Q: What does DFT (PBEsol) give for delafossite ScCuO2 in R-3m, #166 (-3.6% uniaxial strain parallel to [0001])?
A: The strain energy is 16.11 meV atom⁻¹ and the axial stress under uniaxial loading (tensile positive) is -10.97 GPa.

Q: What does DFT (r2SCAN) give for rhombohedral vanadium trioxide ((11-20) biaxial strain, ε_∥ = +2%, ε_⊥ = 0) (remark: doubtful)?
A: The strain energy is 11.99 meV atom⁻¹ and the average in-plane stress (tensile positive) is 9.363 GPa.

Q: What does SevenNet-0 (machine-learned potential) give for Pd3In in Pm-3m, #221 (-1.6% uniaxial strain parallel to [110])?
A: The strain energy is 1.540 meV atom⁻¹ and the axial stress under uniaxial loading (tensile positive) is -1.957 GPa.

Q: What does OFR2 give for HfSiC2 in P3m1, #156 (-1% uniaxial strain parallel to [0001])?
A: The strain energy is 0.711 meV atom⁻¹ and the axial stress under uniaxial loading (tensile positive) is -1.600 GPa.

Task: estimate the PET-OMat-S (machine-learned potential) result for Sc3CoIn2 in P4/mmm (+2.4% biaxial strain in the (110) plane).
Answer: strain energy 9.661 meV atom⁻¹ and average in-plane stress (tensile positive) 2.998 GPa

Task: estimate the AM05 result for zinc-blende CdSe in F-43m (+1% biaxial strain in the (110) plane).
Answer: strain energy 1.391 meV atom⁻¹ and average in-plane stress (tensile positive) 0.791 GPa

Task: estimate the PET-OMAD-S (machine-learned potential) result for SbAsN6 in R3, #146 (+0.5% uniaxial strain parallel to [11-20]).
Answer: strain energy 0.008 meV atom⁻¹ and axial stress under uniaxial loading (tensile positive) 0.369 GPa

Task: estimate the PET-OMat-S (machine-learned potential) result for NbCoSi in F-43m, #216 (+1.5% uniaxial strain parallel to [111]).
Answer: strain energy 2.507 meV atom⁻¹ and axial stress under uniaxial loading (tensile positive) 3.542 GPa